Calculated properties

formula; space group; system; theory; length of the defect's N-O bond [Å]; total magnetic moment (spin contribution) [Bohr magnetons]
bixbyite In2O3; Ia-3; N incorporated on the O sublattice paired with Ti incorporated on the In sublattice, q = +2, point group C1; r²SCAN; 1.508; 0